Computed values

Calculations on the reaction Si-O + NH3 → Si-NH2 + H-O of one molecule with one Si-O bond in amorphous silicon oxycarbide with 9% C and no H (modelled as Si42C10O64) (at one 1.61 Å bond picked as typical, with the attacked Si bonded to 4 O, and the leaving O to 2 Si at an angle of 129° to the bond) with transition-state theory on r2SCAN+rVV10 (remark: not checked against measurements; the glass is a bond-switching model; the attacked bond doesn't fully break; no tunnelling or back reaction) yield a log10 of the pre-exponential factor in s⁻¹ at 900 °C, including the zero-point contribution of 10.7. With RPBE ΔSCF on r2SCAN+rVV10 geometries, we obtain for an F atom (bonded to C, and to Ru of the surface) of intact adsorbed CF2 on uncovered (0001) face of ruthenium (coverage 0.99 per nm²) (remark: its lab check passed, but had no case like this) a binding energy of the F 1s photoemission line (zero at the Fermi level, calibrated using one measured line) of 685.07 eV.